| Crystal | Symmetry | System | Theory | d_min(Au–Au) [Å] | Minimum Au–Al nearest-neighbor distance [Å] | d_min(Al–Al) [Å] |
|---|---|---|---|---|---|---|
| purple plague (AuAl2) | Fm-3m, No. 225 | randomly located aluminum vacancy defects (V_Al), c = 5.8/100 per lattice site, or 9% relative to Al sites only | PBEsol | 4.09 | 2.53 | 2.87 |